Computed values

| compound | symmetry | theory | nearest-neighbour bond length d(Zr–Se) [Å] | nearest-neighbour bond length d(Zr–Sn) [Å] | nearest-neighbour spacing d(Zr–Zr) [Å] |
|---|---|---|---|---|---|
| Zr5Sn3Se | P6_3/mcm | DFT-r2SCAN | 2.72 | 2.94 | 3.03 |